{"compound": "amorphous-phase InGaZnO4", "system": "Zn atom (bonded to 4 O; 3.23 Å from the defect) at an O vacancy holding two H (charge +2; as one H on metal and a hydroxyl; the missing O was bonded to 2 In, 1 Ga and 1 Zn; nearest metals Ga at 2.0 Å, In at 2.2 Å, Zn at 2.5 Å, In at 2.5 Å and Zn at 3.2 Å)", "method": "r²SCAN", "remark": "such values missed their lab check; a learned potential made the glass", "electric quadrupole interaction constant C_Q(⁶⁷Zn) [MHz]": -24.5, "electric field gradient asymmetry parameter": 0.81}